DFT results

α-quartz SiO$_{2}$(0001) with 9.7 geminal silanols per nm², band of the symmetric Si-C stretch of CH3 bonded to Si (mixed with the symmetric Si-O stretch of O bonded to two Si; one mode per cell) at the reacting site after the step O-H* + SiMe3(NMe2) → O-SiMe3* + HNMe2, simulation cell of 1.4 nm²
functional: r2SCAN+rVV10
remark: such values missed their lab check in r2SCAN+rVV10; the product may have lower forms; less sure, as it couples to atoms that were held
harmonic frequency ω: 602 cm⁻¹
harmonic frequency with H replaced by D: 545 cm⁻¹